First-principles data

According to SevenNet-0 (machine-learned potential), FeAg8 [I4/mmm] has a formation energy from the elements of 0.15 eV per atom.
At the PET-OMat-S (machine-learned potential) level, ScIrTiSi2 [C2/m] shows a formation energy from the elements of -0.89 eV per atom.
At the DFT-PBEsol level, NbRu4Al3 [Cmmm] shows a formation energy from the elements of -0.65 eV per atom.
At the MACE-MPA-0 (machine-learned potential) level, WRhCoCu [F-43m] shows a formation energy from the elements of 0.08 eV per atom.
At the DFT-PBEsol level, Cu2AgSn6 [C2/m] shows a formation energy from the elements of 0.01 eV per atom.
According to DFT (LDA), ScPt2Ga [Cmcm] (remark: doubtful: it includes the strain energy of another functional's geometry) has a formation energy from the elements of -1.05 eV per atom.
According to PET-OMat-S (machine-learned potential), ZrCrRh2 [Pmmm] has a formation energy from the elements of -0.44 eV per atom.
At the DFT (r2SCAN) level, MoAlGe [I4mm] shows a formation energy from the elements of -0.18 eV per atom.
According to DFT (LDA), Cs2InBr5 [P4/mmm] has a formation energy from the elements of -1.71 eV per atom.
According to DFT-PBEsol, NbRu2Al6 [Fmmm] has a formation energy from the elements of -0.38 eV per atom.
According to OFR2, PtCo2CuAl4 [R-3m] (remark: doubtful: it includes the strain energy of another functional's geometry) has a formation energy from the elements of -0.57 eV per atom.
At the optPBE-vdW level, SnCu3O4 [Pc] (remark: doubtful: it includes the strain energy of another functional's geometry) shows a formation energy from the elements of -0.83 eV per atom.